DFT results

According to r2SCAN, FeCo7 [Fm-3m] (elements: metals) has a formation energy of the most stable exchange antisite pair of 0.05 eV.